Calculated properties

Crystal; Symmetry; Case; Functional; Remark; Near-Fermi-level density of states (DOS, window half-width ≈ 0.4 eV) [states/eV per atom]
CaZnSn; P6_3mc; antimony at the tin position, substitution level 1/8; r2SCAN+SOC; -; 0.237
Sr2Al3Sn; R-3m; -; r2SCAN; -; 0.385
Ni5InTe; P4/mmm; selenium at the tellurium position, substitution level 1/4; OFR2; -; 0.629
Pt7PdGe3Si5; Pm; neutral platinum vacancy (next to 1 Ge, 4 Pt and 5 Si), 32-site supercell; PBEsol; -; 0.267
Mg4Ga2N; I4_1/amd; -; r2SCAN+D4; -; 0.140
IrPtSi4; Fddd; Ga substituting for Si, 1 in 16; PBEsol; -; 0.251
Ti12PtIn3; P4/mmm; neutral platinum on the indium site (site 2 of 2), 32-site supercell; HSE06; -; 0.909
cubic rhenium trioxide; -; -; HSE06; -; 0.178
MgSn5; P-62m; neutral tin vacancy (next to 2 Mg and 10 Sn), 36-site supercell; LDA; doubtful; 0.497
Ti2CGe; R-3m; -; PBEsol; -; 0.515
SnSi3C; R3m; -; HSE03; -; 0.118
Zr5SnGe2; Fmmm; -; r2SCAN+SOC; -; 0.903